r2SCAN+rVV10 gives one Ga adatom on free-standing 1L 1H-MoS2 with one substitutional Re (Re_Mo) (landing site, 81 atoms in the sheet supercell) a highest filled level relative to the vacuum (on the atom's side) of -4.51 eV and a lowest empty level relative to the vacuum (on the atom's side) of -4.15 eV. HSE06+rVV10 on r2SCAN+rVV10 geometries gives Cs single atom on defective free-standing 1H-WS2 monolayer with a seven-atom vacancy (1 W + its 6 S neighbours) (landing site, 74 atoms in the sheet supercell) a highest filled level relative to the vacuum (on the atom's side) of -5.33 eV and a lowest empty level relative to the vacuum (on the atom's side) of -4.54 eV. r2SCAN+rVV10 predicts that isolated Re atom on defective free-standing ML 1H-MoSe2 (one V_Se, upper Se sublayer) (at its adsorption site for approach from above, sheet supercell of 80 atoms) has a highest filled level relative to the vacuum (on the atom's side) of -5.27 eV and a lowest empty level relative to the vacuum (on the atom's side) of -3.95 eV.